Calculated properties

amorphous In-Ga oxide (In:Ga = 1:5), O atom (bonded to 1 In and 2 Ga at 1.79 to 2.10 Å), defect-free, quenched sample 6 / r2SCAN with semicore states (remark: such values missed their lab check; a learned potential made the glass) / ¹⁷O C_Q: 4.77 MHz
orthorhombic TiSi [Pnma], Fe diffusion by exchange with a vacancy, substituting for Ti, with an Ti vacancy partner, cell setting b < c < a / RPBE on r2SCAN geometries (remark: not checked against measurements; activation energies built on it missed their lab check) / Em along [010]: 2.98 eV / upper-bound activation energy for migration in three dimensions: 3.41 eV / maximum saddle-point energy of the dopant-moving jumps, with the lowest dopant–vacancy pair as zero: 2.27 eV
hexagonal La2O3 [P-3m1], F on O's site next to Si on La's site, charge +2, on the O site with 6 La at 2.73 Å, atom: Si with 4 O at 1.65 to 1.68 Å, part of the defect / r2SCAN ΔSCF (remark: such values missed their lab check; the frozen core may make Si's shifts 10 to 20% too large) / Si 2p BE shift referenced to the silicon-on-lanthanum defect with charge +1: 0.09 eV / initial-state Si 2p binding-energy shift with respect to the Si_La defect with charge +1: 0.09 eV / Si 2p XPS shift due to final-state effects (referenced to silicon substituting for lanthanum in the +1 charge state): 0.00 eV
tetragonal WSi2 [I4/mmm], free-standing (110) nanofilm (thickness 1.14 nm), 5-atomic-layer slab, ordered H adsorption on the top side at a coverage of 5.6 × 10¹⁴ atoms/cm², conduction along [1-1-1] at 300 K / DFT-r2SCAN (remark: not checked against measurements) / width-normalized ballistic conductance at ΔEF = -0.2 eV: 8.52 G₀/nm / width-normalized ballistic conductance at ΔEF = -0.1 eV: 7.25 G₀/nm / width-normalized ballistic conductance at ΔEF = +0.1 eV: 5.68 G₀/nm / width-normalized ballistic conductance at ΔEF = +0.2 eV: 5.32 G₀/nm